At the vdW-DF-cx level, tetragonal MgCu2Ga (P4/mmm) shows a formation energy of -0.08 eV/atom.